Computed values

CCSD(T)//ωB97X-D3(BJ) predicts that gaseous AlMe2(NHMe) (name: dimethyl(methylamido)aluminium) (remark: not checked against measurements; the ion is at best metastable) has an EA (adiabatic) of -0.26 eV and a vertical photodetachment energy of the anion of 0.36 eV.

PBE0-D3(BJ)//ωB97X-D3(BJ) gives gaseous Sn(acac) (name: (acetylacetonato)tin) (remark: not checked against measurements; a ground state's spin is unsure) an EA (adiabatic) of 0.54 eV and a vertical photodetachment energy of the anion of 0.92 eV.

r2SCAN-D4//ωB97X-D3(BJ) gives gaseous SbH2Et (name: ethyldihydridoantimony) (remark: not checked against measurements; the ion is at best metastable) an EA (adiabatic) of -0.55 eV and a vertical photodetachment energy of the anion of 0.40 eV.

B2GP-PLYP-D3(BJ)//ωB97X-D3(BJ) predicts that gaseous Ru(O2CH)2 (name: bis(formato)ruthenium) (remark: not checked against measurements; a ground state's spin is unsure) has an EA (adiabatic) of 1.47 eV and a vertical photodetachment energy of the anion of 1.56 eV.

ωB97M-V//ωB97X-D3(BJ) gives gaseous TaCl3(SMe) (name: trichloro(methanethiolato)tantalum) (remark: not checked against measurements) an EA (adiabatic) of 1.62 eV.

ωB97M-V//ωB97X-D3(BJ) predicts that gaseous VCl2(NCO) (name: dichloro(isocyanato)vanadium) (remark: not checked against measurements) has an EA (adiabatic) of 3.10 eV.

PBE0-D3(BJ)//ωB97X-D3(BJ) gives gaseous c-C4F7 (name: heptafluorocyclobutyl radical) (remark: this method's mean absolute error is over its lab check's limit) an EA (adiabatic) of 2.96 eV.

ωB97M-V//ωB97X-D3(BJ) gives gaseous Si(allyl)H2 (name: (allyl)dihydridosilicon) (remark: not checked against measurements) an adiabatic EA with rearrangement of the anion of 1.44 eV.

ωB97M-V//ωB97X-D3(BJ) gives gaseous LaH(OMe) (name: hydrido(methoxo)lanthanum) (remark: not checked against measurements) an EA (adiabatic) of 0.66 eV.

PBE0-D3(BJ)//ωB97X-D3(BJ) gives gaseous SiHF2Br (name: bromodifluorosilane) (remark: not checked against measurements) an EA (adiabatic) of 0.25 eV and a vertical photodetachment energy of the anion of 2.57 eV.

ωB97M-V//ωB97X-D3(BJ) gives gaseous Hf(OMe)3(NCMe) (name: (acetonitrile)trimethoxohafnium) (remark: not checked against measurements) an EA (adiabatic) of 0.58 eV.

ωB97M-V//ωB97X-D3(BJ) gives gaseous NiI (name: nickel monoiodide) (remark: not checked against measurements; the double hybrid and the other functionals disagree; a ground state's spin is unsure) an EA (adiabatic) of 1.36 eV.

ωB97M-V//ωB97X-D3(BJ) gives gaseous Ga (name: gallium atom) (remark: not checked against measurements; an atom's spin-orbit lowering may be too small) an EA (adiabatic) of 0.18 eV.

ωB97M-V//ωB97X-D3(BJ) predicts that gaseous GeF(NH2)3 (name: triaminofluorogermane) (remark: not checked against measurements; the ion is at best metastable) has an EA (adiabatic) of -0.46 eV and a vertical photodetachment energy of the anion of 1.69 eV.

PBE0-D3(BJ)//ωB97X-D3(BJ) gives gaseous CuCl(CNMe) (name: chloro(methyl isocyanide)copper) (remark: not checked against measurements) an EA (adiabatic) of 0.59 eV and a vertical photodetachment energy of the anion of 1.38 eV.

CCSD(T)//ωB97X-D3(BJ) gives gaseous BMe(NEtMe) (name: (ethylmethylamido)(methyl)boron) (remark: not checked against measurements; more diffuse functions might bind the anion more; the ion is at best metastable) an EA (adiabatic) of 0.00 eV and a vertical photodetachment energy of the anion of 0.19 eV.

B2GP-PLYP-D3(BJ)//ωB97X-D3(BJ) gives gaseous WO2H (name: hydridodioxotungsten) (remark: not checked against measurements; a ground state's spin is unsure) an EA (adiabatic) of 1.95 eV and a vertical photodetachment energy of the anion of 2.38 eV.

r2SCAN-D4//ωB97X-D3(BJ) gives gaseous Sr(C5Me5)2 (name: bis(pentamethylcyclopentadienyl)strontium) (remark: not checked against measurements; more diffuse functions might bind the anion more) an EA (adiabatic) of 0.38 eV and a vertical photodetachment energy of the anion of 0.41 eV.

B2GP-PLYP-D3(BJ)//ωB97X-D3(BJ) gives gaseous Hf(vinyl)(OMe)3 (name: trimethoxo(vinyl)hafnium) (remark: not checked against measurements; the ion is at best metastable) an EA (adiabatic) of -0.60 eV and a vertical photodetachment energy of the anion of 0.47 eV.

B2GP-PLYP-D3(BJ)//ωB97X-D3(BJ) gives gaseous Ru(Me-amd)2 (name: bis(N,N'-dimethylacetamidinato)ruthenium) (remark: not checked against measurements; the double hybrid and the other functionals disagree; spin-contaminated; an electronic state is unsure; more diffuse functions might bind the anion more) an EA (adiabatic) of -0.46 eV.

ωB97M-V//ωB97X-D3(BJ) predicts that gaseous Pt (name: platinum atom) (remark: not checked against measurements; a ground state's spin is unsure) has an EA (adiabatic) of 1.74 eV.

r2SCAN-D4//ωB97X-D3(BJ) gives gaseous Nb(O)Me2 (name: dimethyloxoniobium) (remark: not checked against measurements; a ground state's spin is unsure) an EA (adiabatic) of 0.90 eV and a vertical photodetachment energy of the anion of 1.42 eV.

ωB97M-V//ωB97X-D3(BJ) gives gaseous RuCpH (name: (cyclopentadienyl)hydridoruthenium) (remark: not checked against measurements; a ground state's spin is unsure) an EA (adiabatic) of 0.56 eV and a vertical photodetachment energy of the anion of 0.71 eV.

PBE0-D3(BJ)//ωB97X-D3(BJ) gives gaseous Rh(OMe) (name: methoxorhodium) (remark: not checked against measurements; a ground state's spin is unsure) an EA (adiabatic) of 1.00 eV.

ωB97M-V//ωB97X-D3(BJ) predicts that gaseous SbBr2 (name: antimony dibromide) (remark: not checked against measurements; a ground state's spin is unsure) has an EA (adiabatic) of 1.96 eV and a vertical photodetachment energy of the anion of 3.60 eV.

ωB97M-V//ωB97X-D3(BJ) predicts that gaseous TiF3(OMe2) (name: (dimethyl ether)trifluorotitanium) (remark: not checked against measurements; a ground state's spin is unsure) has an adiabatic EA (anion relaxes to weakly associated fragments) of 0.38 eV.

ωB97M-V//ωB97X-D3(BJ) predicts that gaseous SiH(NMe2) (name: (dimethylamido)hydridosilicon) (remark: not checked against measurements; more diffuse functions might bind the anion more; the ion is at best metastable) has an EA (adiabatic) of -0.02 eV and a vertical photodetachment energy of the anion of 0.14 eV.

ωB97M-V//ωB97X-D3(BJ) predicts that gaseous TiCl3I (name: trichloroiodotitanium) (remark: not checked against measurements; unsure, as CCSD(T) disagrees) has an EA (adiabatic) of 3.25 eV.

r2SCAN-D4//ωB97X-D3(BJ) gives gaseous SnMe3(NH2) (name: amidotrimethyltin) (remark: not checked against measurements; the ion is at best metastable) an EA (adiabatic) of -0.37 eV and a vertical photodetachment energy of the anion of 0.69 eV.

PBE0-D3(BJ)//ωB97X-D3(BJ) predicts that gaseous InCp (name: (cyclopentadienyl)indium) (remark: not checked against measurements; more diffuse functions might bind the anion more; the ion is at best metastable) has an adiabatic EA with rearrangement of the anion of -0.11 eV and a VDE of the anion after isomerisation of 0.19 eV.

ωB97M-V//ωB97X-D3(BJ) gives gaseous NbF4(NH3) (name: amminetetrafluoroniobium) (remark: not checked against measurements) an adiabatic EA (anion relaxes to weakly associated fragments) of 0.85 eV.

ωB97M-V//ωB97X-D3(BJ) predicts that gaseous CH3CH2CH2CH2CH2CH2CH2 (remark: not checked against measurements) has an EA (adiabatic) of 0.04 eV.